{"compound": "Mo", "space_group": "Im-3m", "system": "Cu_Mo–Cu_Mo defect pair, 108-site supercell, 4.44 Å apart, on lattice sites 4.46 Å apart, sharing 2 host neighbours", "method": "PBEsol on rescaled r2SCAN geometries", "remark": "the same calculation in r2SCAN missed its lab check on indium's pairs in Cu and Ag", "binding energy (positive for attraction) [eV]": 0.014}